1. Hf2Ru (P4/mmm): GAM lowest zone-center optical phonon frequency (negative if imaginary) 73.95 1/cm
2. Be2ZnHgS4 (P-42m), +0.5% (001) biaxial strain: DFT (PBEsol) volume per atom 17.9 Å^3/atom